Calculated properties

| compound | space group | system | functional | remark | result | measured |
|---|---|---|---|---|---|---|
| clean Ir(111) surface | - | Cl atom (bonded to Si, and to Ir of the surface) of intact adsorbed SiMe3Cl, adsorption density 0.98 nm⁻² | RPBE ΔSCF on r²SCAN+rVV10 geometries | not checked against measurements; at best metastable, as a reacted form is lower | core-level Cl 2p3/2 binding-energy shift (relative to Cl bonded to Si in gaseous SiMe3Cl, after adding the adsorbate-free surface's work function) -0.63 eV | - |
| the gas-phase oxidative addition Ru(CH3)Cp(CO) + SiH4 → RuH(SiH3)(CH3)Cp(CO) | - | - | ωB97M-V//ωB97X-D3(BJ) | this method missed its lab check on transition metals' reaction enthalpies; the bond is only partly broken in the product | ΔH_rxn at 298 K -146.5 kJ mol⁻¹; molar Gibbs energy change on reaction at 100 °C and a pressure of 1 bar -85.9 kJ mol⁻¹; molar Gibbs energy change on reaction at 200 °C and a pressure of 1 bar -69.7 kJ mol⁻¹; molar Gibbs energy change on reaction at 300 °C and a pressure of 1 bar -53.7 kJ mol⁻¹; molar Gibbs energy change on reaction at 400 °C and a pressure of 1 bar -37.9 kJ mol⁻¹ | - |
| reaction Al(N(CH3)2)2(EtCp)* → Al(N(CH3)2)(EtCp)* + N(CH3)2* on Al/Ir-terminated IrAl(110) | - | - | RPBE//rev-vdW-DF2 | this method puts whole depositions too far uphill | energy change of the surface reaction, each species adsorbed on its own -0.23 eV | - |
| beta-Si3N4 | - | B–P defect pair (B_Si–P_Si), charge +1, spin 1/2, about C1 symmetry, nucleus: Si with 4 N at 1.71 to 1.82 Å, 1.82 Å from the atom with the most spin | DD-PBE0 on HSE06 geometries | - | spin-up minus spin-down electron count in the atom's Voronoi cell 0.001 electrons | - |
| cubic InP | F-43m | interstitial H atom, spin-polarized, total moment 1 μB at charge state 0 and 0 μB at charge state -1, not the lowest-energy structure but a metastable one at charge state 0 | hybrid DFT (HSE06) | one charge is never the lowest (negative U) | configuration coordinate displacement ΔQ for the 0/-1 transition 5.20 amu^½ Å; largest shift in atomic position between the relaxed 0 and -1 charge states 0.38 angstrom | - |
| the reactant complex of the gas-phase addition VOCl3 + NH3 → V(NH2)(OH)Cl3 | - | singlet | ωB97X-D3(BJ) | - | H–N distance (bond broken in the reaction) 1.02 angstrom; Mayer bond index of the H-N bond that the reaction cleaves 0.96; r(V–N) for the bond made in the reaction 2.19 angstrom; bond order (Mayer) of the V–N bond formed on going from reactants to products 0.52; r(H–O) for the bond made in the reaction 2.94 angstrom; bond order (Mayer) of the H–O bond formed on going from reactants to products 0.00 | - |
| isolated Al⁰–Se⁰ atom pair | - | lowest state found, a positive value means Se is the positive end of the dipole | scalar-relativistic r²SCAN | - | dipole moment at R = 0.5 Å 2.53 D; dipole moment at R = 0.7 Å 1.39 D; dipole moment at R = 0.8 Å 1.25 D; dipole moment at R = 0.9 Å 0.99 D; dipole moment at R = 1 Å 0.71 D; dipole moment at R = 1.1 Å 0.34 D | - |
| B in place of one Si atom 5.1 Å below the Si-terminated C49-TiSi2(021) surface | - | axes a < c < b | rev-vdW-DF2 | this method missed its lab check on pure metals; the real surface would probably be partly covered by its own adatoms | formation energy of substitutional B at the Si site relative to BH3(g) − 3/2 H2(g) and Si(s) 0.23 eV | - |
| the reaction CH3CH(CH2)NC(CH3)NCH(CH3)CH3* → CH3CH(CH)NC(CH3)NCH(CH3)CH3* + H* on Co(0001) | - | - | optB88-vdW//rev-vdW-DF2 | the same calculation in rev-vdW-DF2 missed its lab check | activation barrier relative to the adsorbed reactant 0.58 eV | - |
| 4H-SiC | P63mc | vacancy of C next to a vacancy of C, 4H polytype, charge -1, spin 1/2, on the quasi-cubic site of C and the quasi-cubic site of C, about C1 symmetry, nucleus: C with 4 Si at 1.88 Å, 1.88 Å from the atom with the most spin | DD-PBE0 on HSE06 geometries | - | isotropic ¹³C hyperfine coupling constant 17.8 MHz; ¹³C anisotropic hyperfine parameter b (A∥ = a + 2b) 3.02 MHz; spin-up minus spin-down electron count in the atom's Voronoi cell 0.033 electrons | - |
| clean W(110) surface | - | reaction Hf(MeCp)2Me(OMe) → Hf(MeCp)2(OMe)* + Me* (Hf(MeCp)2Me(OMe) = methoxo(methyl)bis(methylcyclopentadienyl)hafnium) at a full inhibitor layer of acetic acid (bound by AcOH → C2H3O2* + ½ H2; 7.4 per nm²), 10 Pa gas pressure, 1.48 nm² cell | transition-state theory on r²SCAN+rVV10 | not checked against measurements; from a constrained structure, not a true saddle; with estimated vibrations | log10(ν / s⁻¹) of the reaction out of the adsorbed state at 250 °C 9.7; log10 of the first-order rate constant for reaction of the adsorbed species, in s⁻¹, at 250 °C -58.6 | - |
| the reaction N2H4* + I* → NH2NH* + HI* on Mo(321) | - | - | RPBE//rev-vdW-DF2 | not checked against measurements | energy change of the surface reaction, each species adsorbed on its own 1.43 eV | - |
| HfO2/SiO2 on Si0.5Ge0.5(001) pseudomorphically strained to Si | - | Si atom (bonded to 1 H at 1.48 Å, 1 O at 1.66 Å, 1 Si at 2.32 Å and 1 Ge at 2.34 Å; 0.7 Å into the Si0.5Ge0.5 from the Si0.5Ge0.5/SiO2 interface at the channel's upper face) in a stack | HSE06 ΔSCF | atoms' shifts narrowly missed their lab check; one small model of the interface; the alloy is an ordered stand-in; the frozen core made Si's shifts 12% too large in test molecules | ΔEB(Si 2p) referenced to the average line position inside the Si0.5Ge0.5 0.94 eV | - |
| H2 adsorbed on the H-precovered (5.2 nm⁻²), Ni/Si-terminated NiSi(111) surface | - | surface cell area 1.16 nm² | RPBE//rev-vdW-DF2 | the same calculation in rev-vdW-DF2 missed its lab check on clean surfaces; the search may have missed a lower arrangement of the layer | adsorption energy, with more negative values meaning stronger binding 0.13 eV | - |
| amorphous Ga2O3 | - | Ga atom (bonded to 4 O; 3.53 Å from the defect) at an O vacancy (charge +2; the missing O was bonded to 3 Ga; nearest metals Ga at 2.4 Å, Ga at 2.4 Å, Ga at 3.0 Å, Ga at 3.2 Å and Ga at 3.5 Å) | DFT (r2SCAN) | not checked against measurements; a learned potential made the glass; includes a lasting rearrangement of the glass; without the cell's charged background, about 0.2 eV higher per unit of positive charge; with the core hole its sign may differ | initial-state Ga 1s core-level shift (CLS) from the mean Ga binding energy in the defect-free film 0.17 eV; initial-state chemical shift of the Ga 1s XPS binding energy from the same atom's defect-free value 0.22 eV | - |
| dissociation of adsorbed CH3C(CH2)O into adsorbed CH3C(CH)O and H on Ru(0001) | - | - | optB88-vdW//rev-vdW-DF2 | not checked against measurements | energy change of the surface reaction, each species adsorbed on its own -0.33 eV | - |
| amorphous Ga-Zn mixed oxide with a molar Ga-to-Zn ratio of 1:5 | - | Zn atom (bonded to 4 O; 3.61 Å from the defect) at an O vacancy (charge +2; the missing O was bonded to 4 Zn; nearest metals Zn at 1.9 Å, Zn at 2.4 Å, Zn at 2.7 Å, Zn at 2.8 Å and Ga at 3.1 Å) | HSE06 on r²SCAN geometries | such values missed their lab check; a learned potential made the glass; includes a lasting rearrangement of the glass | nuclear quadrupole coupling constant C_Q of ⁶⁷Zn -20.3 MHz | - |
| hydroxylated monoclinic ZrO2 (-111) surface with a bridging OH density of 4.5 nm⁻² | - | reaction O-H* + Si(nPr)(OMe)3 → O-Si(nPr)(OMe)2* + MeOH (Si(nPr)(OMe)3 = trimethoxy(propyl)silane), 10 Pa gas pressure, 1.33 nm² cell | transition-state theory on HSE06-D3(BJ)//r²SCAN+rVV10 | r2SCAN+rVV10 missed its lab check on sticking probabilities; includes a rearrangement of the surface | kB T² d ln k/dT for the reaction from the adsorbed state at 250 °C 0.56 eV; log10 of the first-order rate constant for reaction of the adsorbed species, in s⁻¹, at 250 °C 7.9 | - |
| H-terminated Si(001)-(2×1) except at the reaction site | - | reaction CH3* + H* → CH4(g) (recombinative desorption) at the two atoms of one dimer (Si-CH3 and Si-H), 2.36 nm² surface cell | HSE06-D3(BJ)//r²SCAN+rVV10 with a ωB97M-V cluster correction | r2SCAN+rVV10 missed its lab check on barriers | energy barrier 3.16 eV; reverse activation barrier measured from the adsorbed final state 1.28 eV | - |
| α-quartz SiO2 | P3221 | interstitial O, net spin 0 μB at charge 0 and 1 μB at charge -1 | DD-r²SCAN | a lower electronic state was found; one vibration describes it poorly; such values missed their lab check | Huang–Rhys S of the final charge state 0 after a vertical transition at the geometry of charge state -1 110; effective vibrational quantum ħΩ at charge 0 along the generalized coordinate Q between charge states 0 and -1 35 meV; effective vibrational quantum ħΩ at charge -1 along the generalized coordinate Q between charge states 0 and -1 52 meV; spectral width of the emission at T = 0 K (h⁺ capture, initial q = -1) 0.83 eV | - |
| free-standing (100) slab of monoclinic (P21/c) Hf0.5Zr0.5O2 with 2 cation layers | - | alternating Hf/Zr atomic layers, clean surfaces | r²SCAN on r²SCAN+rVV10 geometries | not checked against measurements | surface formation energy (mean of both faces) 1.71 J m⁻²; energy above the bulk monoclinic (P21/c) polymorph 1460.0 meV per cation; absolute electrostatic potential energy difference between the vacuum regions on either side of the slab 0.00 eV | - |
| the aqueous cleavage of the Si-C bond of SiF3-CH3 (a cluster model of a low-k organosilicate) by F⁻ | - | 2 further explicit waters, etchant at 1 mol/L, associative path | ωB97M-V/SMD//B3LYP-D4 | this method missed its lab check | G(reactant complex) − G(separated reactants) at 25 °C 35.4 kJ mol⁻¹; relative Gibbs energy of the intermediate adduct (25 °C, separated reactants taken as zero) -21.6 kJ mol⁻¹; Gibbs energy of the second transition state relative to the separated reactants (Si-O forms, Si-C breaks and H transfer, 25 °C) 108.3 kJ/mol; Gibbs free energy change from the separated reactants to the product complex at 25 °C -122.3 kJ mol⁻¹ | - |
| m-phase ZrO2 (P21/c) containing yttrium at 6.25% and niobium at 6.25% of all cations | - | coherent with the (001) plane of the polar phase at -2% biaxial strain, in its own most stable orientation, one SQS supercell (Zr28Y2Nb2O64) | DFT (LDA) | not checked against measurements | energy relative to the polar orthorhombic Pca2_1 film -22.0 meV per formula unit | - |
| HfOF2 in the amorphous phase | - | ligand transfer F* + AlCl(CH3)2 → CH3* + AlFCl(CH3), which hands CH3 to a top Hf atom (originally bonded to 6 F), 1.39 nm² surface cell | r²SCAN+rVV10 | one site of one small amorphous model | Bader charge of the reacting F at the TS -0.85 e; Bader charge of the reacting Hf at the TS 2.85 e; Bader charge of the reacting Al at the TS 2.46 e; Bader charge of the reacting C at the TS -0.77 e | - |
| OH-terminated amorphous Al2O3 (7.2 OH nm⁻²) | - | W(CO)6 adsorbed on a full inhibitor layer of aniline (bound by aniline + OH* → C6H6N* + H2O; 4.5 per nm²), 10 Pa gas pressure, 1.11 nm² cell | transition-state theory on HSE06-D3(BJ)//r²SCAN+rVV10 | not checked against measurements; one patch of a glass that a learned potential made; the slab has a lower form; with estimated vibrations | log10 of the equilibrium site occupancy (fraction of sites) by the intact molecule at 250 °C, neglecting reactions -9.4 | - |
| amorphous In-Ga-Zn-O (In:Ga:Zn = 10:1:1) | - | O atom (neighbours In at 2.08 Å (which has 6 O), In at 2.12 Å (5 O), In at 2.17 Å (5 O)), melt-quench model no. 4, without defects, 1 eV smearing, energy calibration from the experimental ZnO peak position | r²SCAN with a full core hole | such values missed their lab check; a learned potential made the glass | X-ray absorption peak energy Ep (O K edge, 5th of 5 peaks) 544.2 eV | - |
| TiN(001)/amorphous HfO2/TiN(001) with an excess of 5.2 O atoms nm⁻² | - | mean line of the regular Ti atoms inside the electrode in a stack | PBEsol ΔSCF on r²SCAN geometries | one small model of the interface; the stack has a lower, rebuilt form | Ti 2p3/2 core-level binding energy referenced to EF and calibrated against one experimental peak 455.51 eV | - |
| Au | Fm-3m | neutral vacancy | RPBE on rescaled r²SCAN geometries | not checked against measurements | formation energy 0.27 eV | Au (Fm-3m): vacancy formation energy = 0.97 eV (mean of at least ten determinations) |
| bare monoclinic HfO2(-111) | - | ligand transfer O* + BBr3 → O-BBr2* + Br*, which hands Br to a top Hf atom (originally bonded to 6 O), 1.31 nm² cell | rev-vdW-DF2//r²SCAN+rVV10 | not checked against measurements | adsorption energy before reaction (negative if bound) -2.78 eV; reaction energy from the separated reactants to the product -2.76 eV | - |
| amorphous InGaZnO4 with an amorphous Al2O3 overlayer | - | O atom (bonded to 1 Ga at 1.78 Å and 2 Zn at 1.95 to 1.96 Å; 4.0 Å from the defect's centre; 1.3 Å into the amorphous InGaZnO4 from the interface) at an O vacancy with added N (charge +2; spin moment 1 μB; 2.6 Å into the amorphous InGaZnO4 from the interface) in a stack | r²SCAN ΔSCF on HSE06 geometries | atoms' shifts narrowly missed their lab check; one small model of the interface; the mean of any spin-split line; includes a wider rearrangement of the stack; atoms move off their sites | O 1s chemical shift from the average binding energy in the bulk-like region of the amorphous InGaZnO4 in the absence of the defect 0.76 eV | - |
| polar Pca2₁ Hf0.5Zr0.5O2 containing Ca on 3.12% of cation sites together with compensating O-site vacancies on 1.56% of O sites | - | zero stress, one Zr16Hf15CaO63 special quasirandom structure (SQS) | r²SCAN+rVV10 | - | effective coordination number of Ca 5.9; mean interatomic distance from Ca to its bonded neighbors 2.298 angstrom; effective coordination number of Hf 6.7; mean interatomic distance from Hf to its bonded neighbors 2.129 angstrom; effective coordination number of Zr 6.6; mean interatomic distance from Zr to its bonded neighbors 2.143 angstrom | - |
| the aqueous cleavage of the Si-O bond of Si(CH3)2-O in the ring Si(CH3)2O(SiH2O)2 (a cluster model of a low-k organosilicate) by OH⁻ | - | 3 further explicit waters, etchant at 1 mol/L, associative path | ωB97M-V/SMD//B3LYP-D4 | this method missed its lab check | effective activation Gibbs energy at 25 °C (maximum rise above the lowest preceding minimum, reactants included) 58.6 kJ mol⁻¹; log10 of the pseudo-first-order Eyring rate constant per bond in s⁻¹ at 25 °C and 1 mol/L etchant 2.5; log k2 (Eyring, per bond, k2 in M⁻¹ s⁻¹, 25 °C, infinite dilution) 2.5 | - |